1. nickel digermanide [No. 225]: r²SCAN (remark: metallic, and in good metals electrons carry most of the heat) Wiedemann–Franz electronic thermal conductivity at 300 K 64 W/(m K), ratio of bulk to shear moduli (K/G) 3.23, longitudinal sound velocity 4.84 km s⁻¹, v_t 2.26 km s⁻¹, average elastic wave velocity v_m 2.55 km s⁻¹, Θ_D 306 K, minimum lattice contribution to the thermal conductivity 0.85 W/(m K)